Computed values

Calculations on reacted SO2 (inserted into a surface Si-O bond) on amorphous SiO₂ surface with OH at an areal density of 4.1 nm⁻² (0.69 nm⁻² coverage) with r²SCAN on r²SCAN+rVV10 geometries (remark: one small patch, and a learned potential made the glass; the surface is metastable, as it has a lower form; other products may be lower) yield a ΔVL on adsorption with respect to the adsorbate-free substrate of -0.13 eV.

With r²SCAN on r²SCAN+rVV10 geometries, we obtain for reacted CO2 (turned into CHO3 (with OH from the slab, on Hf)) on hydroxyl-covered monoclinic HfO₂(1̄11) with OH densities of 2.3 nm⁻² (terminal) and 2.3 nm⁻² (bridging) (0.76 nm⁻² coverage) (remark: other products may be lower) a ΔVL on adsorption with respect to the adsorbate-free substrate of -0.19 eV.

With r²SCAN on r²SCAN+rVV10 geometries, we obtain for reacted AlMe3 (split into C2H7AlO (with OH from the slab, on O) and CH3 (on Si)) on OH/H-terminated Si(100)-(2×1) (one of each per dimer, all OH on the same side of the dimer row) (0.85 nm⁻² coverage) (remark: other products may be lower) a ΔVL on adsorption with respect to the adsorbate-free substrate of 0.17 eV.

Calculations on the adsorbed product of the step O-H* + Hf(OMe)4 → O-Hf(OMe)3* + MeOH on hydroxylated α-Al₂O₃(0001) termination with 15.3 μ-OH/nm² (0.73 nm⁻² coverage) with r²SCAN on r²SCAN+rVV10 geometries (remark: the product may have lower forms) yield a ΔVL on adsorption with respect to the adsorbate-free substrate of 0.53 eV.

Calculations on reacted acetic acid (split into C2H3O (on N and Si) and OH (on Si)) on bare (0001) β-Si₃N₄ (0.67 nm⁻² coverage) with r²SCAN on r²SCAN+rVV10 geometries (remark: the surface is metastable, as it has a lower form; other products may be lower) yield a ΔVL on adsorption with respect to the adsorbate-free substrate of -0.40 eV.

Calculations on reacted B2H6 (rearranged) on hydroxylated monoclinic ZrO2(-111), with 4.5 bridging OH per nm² (coverage 0.75 per nm²) with r²SCAN on r²SCAN+rVV10 geometries (remark: other products may be lower) yield a ΔVL on adsorption with respect to the adsorbate-free substrate of 0.22 eV.

With r²SCAN on r²SCAN+rVV10 geometries, we obtain for reacted SiMe3Cl (split into C3H9Si (on O) and Cl (on Zn)) on pristine surface of amorphous InGaZnO₄ (0.86 nm⁻² coverage) (remark: one small patch, and a learned potential made the glass; other products may be lower) a ΔVL on adsorption with respect to the adsorbate-free substrate of -0.72 eV.

Calculations on the adsorbed product of the step O-H* + SiMe3(NMe2) → O-SiMe3* + HNMe2 on hydroxylated bixbyite In₂O₃(111) surface with 3.4 bridging OH groups per nm² (0.56 nm⁻² coverage) with r²SCAN on r²SCAN+rVV10 geometries (remark: the product may have lower forms) yield a ΔVL on adsorption with respect to the adsorbate-free substrate of 0.07 eV.